First-principles data

At the hybrid DFT (HSE06) level, a (111)-oriented surface of cubic Cu2P in Fm-3m (15.6 Å film) shows a calculated energy gap of 0.00 eV.
According to MACE-MPA-0+D3(BJ) (machine-learned potential), a sheet of InGa5Te3Se3 in Cm (2 layers) has an energy of cleavage of 0.35 J m⁻².
At the DFT (r2SCAN) level, a (100)-oriented surface of tetragonal ZnRh2Ir in I4/mmm (5.7 Å film) shows an electronic DOS in a window of about ±0.2 eV centered on the Fermi energy of 1.333 states/eV per atom.
According to DFT-LDA, triclinic Ir2Nb in P-1 has a calculated energy gap of 0.00 eV.
At the r2SCAN+D3(BJ) level, a freestanding sheet of monoclinic W3Ta2S10 in Cm (2 layers) shows an energy of cleavage of 0.51 J m⁻².
At the DFT (r2SCAN) level, monoclinic Bi5Pb2Ba4 in P2/m shows a bulk modulus B of 32 GPa.
At the DFT-LDA level, trigonal AlGeO3 in P-31m shows an average volume per atom of 11.3 Å3/atom.
At the DFT (r2SCAN) level, the Ca_Co^0 defect in škáchaite (CoCaC2O6) (40-atom cell, from the pure elements) shows an energy of formation of -4.75 eV.
According to DFT (PBEsol), the Ti_Zr^0 defect in a sheet of TiZr2Te6 (27-atom cell) (remark: doubtful) has an electronic DOS in a window of about ±0.4 eV centered on the Fermi energy of 0.406 states/eV per atom.
According to TASK, a (11-20)-oriented surface of hexagonal ScSH in P-6m2 (8.7 Å film) has an EA of 2.91 eV.
At the PBEsol+DMFT level, tetragonal VCs2F4 in I4/mmm (remark: not the ground state) shows a maximum PM-phase persistent d-shell moment of 2.968 μB and a largest unscreened (instantaneous) d-shell local moment of 3.002 μB.
According to DFT (r2SCAN), the Cd_Zn defect in cubic Zn3N2 in Ia-3 (1 in 24) has a cell length a of 9.770 Å, an average bond length at the dopant site (4 nearest neighbors) of 2.279 Å and a relative variation of the volume per atom of 1.673 %.
At the DFT (r2SCAN) level, a (001)-oriented surface of tetragonal Pd2Ta in I4/mmm (12.5 Å film) shows an average nearest-neighbour interatomic distance of 2.732 Å, a geometric slab thickness excluding atomic radii of 11.08 Å and a minimum interatomic distance of 2.724 Å.
According to hybrid DFT (HSE06), a freestanding sheet of rhombohedral NiPt3O8 in R-3m (1 layer) has an E_vac − E_VBM of 8.53 eV.
According to hybrid DFT (HSE06), the Cr_Fe defect in rhombohedral Rh4FeSi2 in R-3m (1 in 4) (remark: doubtful: it includes the strain energy of another functional's geometry) has a substitution energy E_sub of 0.88 eV.
At the hybrid DFT (HSE06) level, a (010)-oriented surface of orthorhombic ordered Mg0.5Cd0.5S in Pna2_1 (8.1 Å film) shows a surface energy of 0.47 J m⁻².
At the DFT-LDA level, the Sn_Ge defect (next to 3 S) in rhombohedral Ge5SSe3Te in R3m (1 in 20) shows a calculated largest E_g near the Fermi energy of 0.321 eV and a calculated E_gap (HOMO-LUMO) of 0.321 eV.
According to DFT (PBEsol), a (010)-oriented surface of double perovskite NiMnIn2O6 (5.3 Å film) (remark: doubtful: two programs disagree under PBEsol) has a calculated energy gap of 0.14 eV.
According to DFT (PBEsol), the V_Na^0 defect in orthorhombic NaHF2 in Pnnm (32-atom cell, from the pure elements) has an energy of formation of 7.10 eV.
According to hybrid DFT (HSE06), trigonal Al2Cu3Pd4 in P-3m1 (remark: doubtful: it includes the strain energy of another functional's geometry) has a formation energy of -0.67 eV atom⁻¹.
According to PBEsol+DMFT, MgNi2 in Fd-3m has a maximum PM-phase persistent d-shell moment of 0.124 μB and a largest unscreened (instantaneous) d-shell local moment of 0.963 μB.
At the vdW-DF-cx level, orthorhombic Al5AuPtLa in Imm2 shows an average volume per atom of 19.0 Å3/atom.
At the DFT (r2SCAN) level, a (110)-oriented surface of tetragonal AgCs5Br4 in I4/mmm (14.5 Å film) shows an EA of 1.53 eV.
According to DFT (PBEsol), Ni substituting for Si in HfWSi in Pnma (1 in 8) has a substitution energy E_sub of 1.37 eV.
At the DFT (PBEsol) level, the Si_C defect in trigonal Mo3TaCN3 in P3m1 (1 in 4) shows a substitution energy E_sub of 2.88 eV.
According to DFT (PBEsol), the (100) surface of Co2Cu5 in Immm (3.7 Å film) has a net magnetic moment μ of 0.53 Bohr magnetons per atom.
According to MACE-MPA-0 (machine-learned potential), a (11-20)-oriented surface of hexagonal CuCaSb in P6_3/mmc (8.8 Å film) has a surface energy of 0.84 J m⁻².
According to DFT (PBEsol), a (001)-oriented surface of monoclinic ZrSi2O6 in C2/c (5.1 Å film) has a surface energy of 1.52 J m⁻².
At the hybrid DFT (HSE06) level, a (100)-oriented surface of orthorhombic AlGaAsSb in Pmm2 (10.5 Å film) shows a surface energy of 0.63 J m⁻².
According to WC, orthorhombic BiWSc2O8 in Cmmm has an electronic DOS in a window of about ±0.4 eV centered on the Fermi energy of 0.115 states/eV per atom.
According to DFT-LDA, a (100)-oriented surface of monoclinic CuPdSr3 in P2_1/m (14.1 Å film) has an electron work function of 2.39 eV.
At the DFT (PBEsol) level, tetragonal Ag2LiPSe4 in I-42m shows a maximum phonon frequency at Γ (simulation cell) of 385.5 cm^-1, a median optical transition energy E_med of 3.746 eV and a ΔH_mix relative to Li3PSe4 (I-42m) and Ag3PSe4 (I-42m) of -1.602 meV per atom.